a parallel bilayer of BN in Ab Ab stacking, under a vertical pressure of 0.5 GPa, sites lettered from the bottom, anions in capitals by optB86b-vdW (remark: not checked against measurements; sensitive to the choice of valence shells) -> energy (enthalpy) relative to Ab Bc stacking 32.21 meV per unit cell, vertical distance between the nearest atomic planes of adjacent layers 3.492 angstrom